Computed values

| crystal | system | method | remark | core-level O 1s binding-energy shift (relative to O bonded to C in gaseous CCTBA) [eV] |
|---|---|---|---|---|
| NH2/NH-terminated β-Si3N4(0001) with 6.0 NH2 nm⁻² and 6.0 NH nm⁻² | O atom (in a molecule with no bond to the surface; bonded to C; one of 6 alike) of intact adsorbed dicobalt hexacarbonyl tert-butylacetylene, coverage 0.67 per nm² | HSE06 ΔSCF on r2SCAN+rVV10 geometries | not checked against measurements; less sure, as electrons probably drifted into a level that the hole pulls down | -0.98 |